SrRh6As4 (10-10) in P-6m2, No. 187 was studied in DFT-r2SCAN, where its surface energy equals 1.3 J m-2.
Dy6IrSe5 (11-1) in C2/m, No. 12 was studied in DFT-r2SCAN, where its surface energy equals 0.8 J m-2.
CsCl-type ThBi (110) was studied in DFT-r2SCAN, where its surface energy equals 0.7 J m-2.
Within r2SCAN+rVV10, Na3NdBr6 (2-1-16) in R-3, No. 148 is found to have a surface energy of 0.3 J m-2.
Within DFT-r2SCAN, ordered In0.5Ga0.5N (130) in Pmc21, No. 26 is found to have a surface energy of 1.6 J m-2.
Zr9Co7In14 (311) in Fm-3m, No. 225 was studied in DFT-r2SCAN (remark: perhaps lowered by a distortion), where its surface energy equals 1.4 J m-2.
ordered GaSb0.25As0.75 (331) in P-43m, No. 215 was studied in r2SCAN+rVV10, where its surface energy equals 0.9 J m-2.
Zr4N (001) in P2/m, No. 10 was studied in DFT-r2SCAN, where its surface energy equals 1.8 J m-2.
Ta6O (110) in C2/m, No. 12 was studied in DFT-r2SCAN, where its surface energy equals 2.8 J m-2.
Within r2SCAN+rVV10, the (210) surface of YAgSb in F-43m is found to have a surface energy of 0.7 J m-2.
CaCe2ThN4 (100) in I4/mmm, No. 139 was studied in DFT-r2SCAN, where its surface energy equals 0.8 J m-2.
Within DFT-r2SCAN, Hf2N (120) in Pnnm, No. 58 is found to have a surface energy of 2.0 J m-2.
cubic GeTe (210) in Fm-3m, No. 225 was studied in r2SCAN+rVV10 (remark: perhaps lowered by a distortion), where its surface energy equals 0.4 J m-2.
Zr2Ni3P3 (410) in Pnma, No. 62 (without spin polarization) was studied in DFT-r2SCAN, where its surface energy equals 1.6 J m-2.
Within DFT-r2SCAN, Fe5Pd (001) in Cmmm, No. 65 is found to have a surface energy of 2.2 J m-2.
YCo2Ge2 (116) in I4/mmm, No. 139 was studied in DFT-r2SCAN, where its surface energy equals 1.4 J m-2.
Within DFT-r2SCAN, Cu2Se3 (010) in Pmma, No. 51 is found to have a surface energy of 0.3 J m-2.
Within DFT-r2SCAN, Li2SrAg2Sb2 (0001) in R-3m, No. 166 is found to have a surface energy of 0.4 J m-2.
Fe5Co6Al (101) in Immm, No. 71 was studied in DFT-r2SCAN, where its surface energy equals 2.9 J m-2.
Within r2SCAN+rVV10, Na2CdS2 (10-12) in P3m1, No. 156 is found to have a surface energy of 0.5 J m-2.
Within r2SCAN+rVV10, tetragonal TlInTe2 (110) in I4/mcm, No. 140 (remark: may be polar) is found to have a surface energy of 0.6 J m-2.
The (010) surface of Na2PdSe2 in Cmc21 was studied in DFT-r2SCAN, where its surface energy equals 0.5 J m-2.
Y6CN2 (10-1) in C2/m, No. 12 was studied in DFT-r2SCAN, where its surface energy equals 1.2 J m-2.
Bi5Ti2O12 (001) in C2/m, No. 12 was studied in DFT-r2SCAN, where its surface energy equals 0.3 J m-2.
Na2HgGeTe4 (110) in I-42m, No. 121 was studied in DFT-r2SCAN, where its surface energy equals 0.2 J m-2.
Within DFT-r2SCAN, the (11-23) surface of Zn4Te3Se in R3m is found to have a surface energy of 0.4 J m-2.
Within DFT-r2SCAN, LuCo3Be2 (0001) in P6/mmm, No. 191 is found to have a surface energy of 2.4 J m-2.
Within DFT-r2SCAN, Pb2WO5 (310) in C2/m, No. 12 is found to have a surface energy of 0.3 J m-2.
Bi12SiO20 (310) in I23, No. 197 was studied in DFT-r2SCAN, where its surface energy equals 0.6 J m-2.
Within DFT-r2SCAN, the (111) surface of ScNi in Pm-3m (no spin) is found to have a surface energy of 1.7 J m-2.
The (110) surface of Sc2UO6 in P42/mnm was studied in DFT-r2SCAN, where its surface energy equals 1.0 J m-2.
Within DFT-r2SCAN, ordered In0.75Al0.25As (100) in P-43m, No. 215 is found to have a surface energy of 0.8 J m-2.